DFT results

RPBE + transition-state theory with r2SCAN vibrations gives the Pd adatom on MnP-structured PdSi(001) with Si termination (non-reconstructed surface, lowest-γ termination) (remark: the same calculation in r2SCAN missed its lab check on pure metals' adatoms; its lowest form is 2 × Si vacancy plus 2 × Si adatom plus Pd adatom; a lower path may exist; a lower form of the defect may exist; may depend on the cell's size; this ideal face wouldn't be stable in equilibrium) a log10 D_defect (cm²/s) at 300 °C, ∥ [010] of -12.5.